DFT results

- Magnéli phase V$_{7}$O$_{13}$: r²SCAN+U enthalpy of formation -2.5 eV atom⁻¹; vs experimental value: formation enthalpy -4811.5 kJ/mol, or -2.4934 eV/atom (298 K)